Simulation summary

a bilayer of SnSSe (Se-Sn-S from the bottom) on ZrSe2 sliding from AbC AcB to AbC BaC stacking (sites lettered from the bottom, anions in capitals, strained to a common lattice) was studied in HSE06-D3(BJ) on r2SCAN+rVV10 geometries (remark: not checked against measurements), where its change in the electrostatic potential rise from the vacuum below to the vacuum above equals -91.1 mV and its switchable out-of-plane polarization P_2D (half the absolute change in dipole per area) equals 0.403 pC/m.